Computed values

Formula, Case, Theory, Remark, Result
Sn_Mo at the (112)[11̄0] STGB in C11b MoSi₂, areal solute density 2.44 atoms/nm², LAK + Landauer transport, "the same calculation in r2SCAN missed its lab check on pure metals' clean boundaries; may not be converged; sensitive to the cell, as the crystal has few channels", solute contribution to the specific grain boundary resistance -4.4 fΩ m²; RA product 11.9 fΩ m²; 1 − T̄ (T̄ = mean electron transmission probability) 58.1 %; Landauer conductance per unit area 0.04870 ×10¹⁵ S/m²
gas-phase reaction Ti(NiPr2)4 → Ti(NiPr2)3 + NiPr2, -, a collision-limit estimate on ωB97M-V//PBE0-D3(BJ), not checked against measurements, upper bound on log10(k∞/s⁻¹) at 200 °C -2.0; upper bound on log10(k∞/s⁻¹) at 300 °C 2.3; upper bound on log10(k∞/s⁻¹) at 400 °C 5.3
a-InGaZnO₄ model prepared by cooling at 3 K/ps, "O atom (of a hydroxyl; neighbours Ga at 1.84 Å (which has 4 O), In at 2.12 Å (5 O); H at 1.004 Å; 1.0 Å from the defect) at interstitial H (charge +1; as a hydroxyl; nearest metals Ga at 2.4 Å, In at 2.6 Å, Zn at 2.7 Å, Zn at 2.7 Å and Ga at 2.9 Å)", LAK on r2SCAN geometries, "such values missed their lab check; a learned potential made the glass; the sign means little, as η is near 1", electric quadrupole coupling constant C_Q of the O-17 nucleus 5.26 MHz; η (EFG) 0.91
pyridine adsorbed on bare monoclinic HfO2(001), "intact molecule, surface coverage 0.95 nm^-2", rev-vdW-DF2//r2SCAN+rVV10, "the surface is metastable, as it has a lower form; a bond of the surface opens", "adsorption energy, defined as E(adsorbate/surface) − E(surface) − E(free adsorbate) -1.86 eV"